[LAK with a full core hole on r²SCAN geometries] amorphous InGaZnO4 of low density (5.24 g/cm³), O atom (neighbours Ga at 1.85 Å (which has 4 O), Zn at 1.98 Å (4 O), Zn at 2.00 Å (4 O), Zn at 2.29 Å (4 O); 2.15 Å from the defect) at an O vacancy (charge +2; the missing O was bonded to 1 Ga and 2 Zn; nearest metals Zn at 1.9 Å, Zn at 2.0 Å, Ga at 2.2 Å, Zn at 3.3 Å and Ga at 3.5 Å) (remark: such values missed their lab check; a learned potential made the glass): chemical shift of the O K absorption edge onset vs. the same atom with the defect absent = 0.13 eV, change in oxygen K-edge X-ray absorption centroid energy from that of the same atom without the defect = 0.09 eV
[HSE06-D3//r²SCAN+rVV10] N,N'-dimethylacetamidine adsorbed on α-cristobalite SiO2(101) with 4.9 single silanols per nm², coverage 0.61 per nm², reacted: C4H11N2 (with H from the surface, unbound) (remark: the same calculation in r2SCAN+rVV10 missed its lab check; other products may be lower): reactive adsorption energy from the gas (negative if exothermic) = -1.30 eV
[HSE06//r²SCAN+rVV10] amorphous HfO2 with 0.8 F per nm² put in place of OH, relative to a starting surface with 6.7 OH per nm², 1.20 nm² supercell (remark: one patch of a glass that a learned potential made): HOMO level of the slab relative to vacuum = -6.67 eV, vacuum-aligned CBM energy of the slab = -1.29 eV